| Formula | Symmetry | Case | Functional | Binding energy of one added H atom [eV] | Volume that one added H atom takes up [Å³] | Change of the cell's net moment with one H atom added [μB] |
|---|---|---|---|---|---|---|
| Ti₂Nb₂C₃ | C2/m, monoclinic | H interstitial defect | r2SCAN | 0.67 | -0.1 | 0.00 |